## gas-phase ligand transfer SiH2(CH3)2 + SiH4 → SiH3CH3 + SiH3CH3
ωB97M-V//ωB97X-D3(BJ) results
remark: not checked against measurements
enthalpy change from reactants to products at 298 K: 2.6 kJ/mol
reaction Gibbs energy ΔrG at 100 °C and 1 bar: -0.8 kJ/mol
reaction Gibbs energy ΔrG at 200 °C and 1 bar: -1.8 kJ/mol
reaction Gibbs energy ΔrG at 300 °C and 1 bar: -2.7 kJ/mol
reaction Gibbs energy ΔrG at 400 °C and 1 bar: -3.6 kJ/mol

## gas-phase reaction Rh(Me-amd)(CO)2 + PH3 → Rh(PH2)(CO)2 + HMe-amd, HMe-amd: N,N'-dimethylacetamidine, Me-amd: N,N'-dimethylacetamidinate
PBE0-D3(BJ)//ωB97X-D3(BJ) results
remark: the same calculation in ωB97M-V missed its lab check on transition metals' reaction enthalpies
enthalpy change from reactants to products at 298 K: 79.0 kJ/mol

## gas-phase ligand exchange Rh(Me-amd)(CO)2 + GeH4 → RhH(CO)2 + GeH3N(C(CH3)(NCH3))(CH3), Me-amd: N,N'-dimethylacetamidinate
PW6B95-D3(BJ)//ωB97X-D3(BJ) results
remark: not checked against measurements
enthalpy change from reactants to products at 298 K: 119.8 kJ/mol

## metathesis reaction Si(CH3)4 + GeH4 → SiH(CH3)3 + GeH3CH3 in the gas phase
ωB97M-V//ωB97X-D3(BJ) results
remark: not checked against measurements
enthalpy change from reactants to products at 298 K: 20.1 kJ/mol
reaction Gibbs energy ΔrG at 100 °C and 1 bar: 9.5 kJ/mol
reaction Gibbs energy ΔrG at 200 °C and 1 bar: 6.8 kJ/mol
reaction Gibbs energy ΔrG at 300 °C and 1 bar: 4.1 kJ/mol
reaction Gibbs energy ΔrG at 400 °C and 1 bar: 1.4 kJ/mol

## gas-phase oxygen transfer Rh(hfac)(CO) + N2O → RhO(hfac)(CO) + N2, hfac: hexafluoroacetylacetonate
PBE0-D3(BJ)//ωB97X-D3(BJ) results
remark: the same calculation in ωB97M-V missed its lab check on transition metals' reaction enthalpies
enthalpy change from reactants to products at 298 K: -115.6 kJ/mol

## gas-phase protolysis MoO2(acac)2 + HCl → MoO2(acac)Cl + Hacac, Hacac: acetylacetone (enol), acac: acetylacetonate
r2SCAN-D4//ωB97X-D3(BJ) results
remark: the same calculation in ωB97M-V missed its lab check on transition metals' reaction enthalpies
enthalpy change from reactants to products at 298 K: 11.5 kJ/mol

## the gas-phase oxidative addition Pt(CH3)2(CO) + CH3OH → PtH(CH3O)(CH3)2(CO)
PBE0-D3(BJ)//ωB97X-D3(BJ) results
remark: the same calculation in ωB97M-V missed its lab check on transition metals' reaction enthalpies; a species has a lower, rearranged form; the path may end in a higher isomer of the product
enthalpy change from reactants to products at 298 K: 49.7 kJ/mol

## the gas-phase ligand exchange Cu(dmap)2 + BCl3 → Cu(dmap)Cl + BCl2OCH(CH2N(CH3)2)(CH3), dmap: 1-dimethylamino-2-propoxide
r2SCAN-D4//ωB97X-D3(BJ) results
remark: not checked against measurements
enthalpy change from reactants to products at 298 K: -120.1 kJ/mol

## the gas-phase oxidative addition Ir(acac)(CO)2 + GeH4 → IrH(GeH3)(acac)(CO)2, acac: acetylacetonate
ωB97M-V//ωB97X-D3(BJ) results
remark: this method missed its lab check on transition metals' reaction enthalpies
enthalpy change from reactants to products at 298 K: -39.7 kJ/mol
reaction Gibbs energy ΔrG at 100 °C and 1 bar: 10.8 kJ/mol
reaction Gibbs energy ΔrG at 200 °C and 1 bar: 25.0 kJ/mol
reaction Gibbs energy ΔrG at 300 °C and 1 bar: 39.1 kJ/mol
reaction Gibbs energy ΔrG at 400 °C and 1 bar: 53.1 kJ/mol

## the gas-phase protolysis SiF(OCH3)3 + CH3OH → Si(OCH3)4 + HF
CCSD(T)//ωB97X-D3(BJ) results
enthalpy change from reactants to products at 298 K: 35.0 kJ/mol

## the gas-phase ligand exchange Hf(CH3)3F + Al(CH3)3 → Hf(CH3)4 + Al(CH3)2F
ωB97M-V//ωB97X-D3(BJ) results
remark: not checked against measurements
enthalpy change from reactants to products at 298 K: 40.2 kJ/mol
reaction Gibbs energy ΔrG at 100 °C and 1 bar: 41.8 kJ/mol
reaction Gibbs energy ΔrG at 200 °C and 1 bar: 41.9 kJ/mol
reaction Gibbs energy ΔrG at 300 °C and 1 bar: 42.1 kJ/mol
reaction Gibbs energy ΔrG at 400 °C and 1 bar: 42.1 kJ/mol

## the gas-phase ligand exchange HfH(CH3O)3 + BH3 → HfH2(CH3O)2 + BH2OCH3
ωB97M-V//ωB97X-D3(BJ) results
remark: not checked against measurements
enthalpy change from reactants to products at 298 K: 25.9 kJ/mol
reaction Gibbs energy ΔrG at 100 °C and 1 bar: 15.6 kJ/mol
reaction Gibbs energy ΔrG at 200 °C and 1 bar: 11.7 kJ/mol
reaction Gibbs energy ΔrG at 300 °C and 1 bar: 7.6 kJ/mol
reaction Gibbs energy ΔrG at 400 °C and 1 bar: 3.4 kJ/mol